Computed values

SrCaSTe (R3m), (11-20) surface, 4.4 Å film
functional: PBE
surface energy: 0.48 J/m2

CoPtSi4 (P4/mmm, #123), (101) surface plane, 6.4 Å thick film
functional: PBE
surface energy: 1.03 J/m2

Mg2BeCd2Te5 (R3m), (11-20) surface, 9.0 Å film
functional: PET-OMat-S (machine-learned potential)
surface energy: 0.19 J/m2

AgO (I41/a), (001) surface, 9.2 Å film
functional: LAK
remark: doubtful: it includes the strain energy of another functional's geometry
surface energy: 0.81 J/m2

aluminium selenide (Al2Se3) (Cc, #9), (010) surface plane, 13.4 Å thick film
functional: PBEsol
surface energy: 0.42 J/m2

tetragonal silicon disulfide (I-42d, #122), (110) surface plane, 7.8 Å thick film
functional: PBE
remark: doubtful: it includes the strain energy of another functional's geometry
surface energy: 0.59 J/m2

Zn3SSeTe (Cm, #8), (010) surface plane, 6.1 Å thick film
functional: PET-MAD-S 1.6+D3(BJ) (machine-learned potential)
surface energy: 0.58 J/m2

Li4AgCl5 (I4/mmm, #139), (100) surface plane, 7.5 Å thick film
functional: LAK
remark: doubtful: it includes the strain energy of another functional's geometry
surface energy: 0.35 J/m2